Simulation summary

1. clean TiN(100) vs. amorphous Si3N4 (4.3 NH2/nm², 4.3 NH/nm²), initial uptake of tricarbonyl(1,3-cyclohexadiene)ruthenium after the inhibitor pyridine (100 Pa; a full layer wherever it stays), precursor at 10 Pa: transition-state theory on rev-vdW-DF2//r²SCAN+rVV10 (no better than guessing on published processes) (remark: this method missed its lab check on sticking probabilities; first steps on ideal surfaces, not a film's selectivity; one patch of a glass that a learned potential made; the limits are for a further step that takes 1 s or no time; the slab has a lower form; this approach missed its lab check on selectivity; uptake on TiN(100) is rough) lower-bound estimate of the decadic logarithm of the uptake-rate ratio of TiN(100) to Si3N4 at 150 °C -17.0, lower-bound estimate of the decadic logarithm of the uptake-rate ratio of TiN(100) to Si3N4 at 250 °C -16.5, lower-bound estimate of the decadic logarithm of the uptake-rate ratio of TiN(100) to Si3N4 at 350 °C -16.2, upper limit of the base-10 logarithm of the uptake rate on TiN(100) relative to Si3N4 at 150 °C -13.3, upper limit of the base-10 logarithm of the uptake rate on TiN(100) relative to Si3N4 at 250 °C -11.1, upper limit of the base-10 logarithm of the uptake rate on TiN(100) relative to Si3N4 at 350 °C -9.7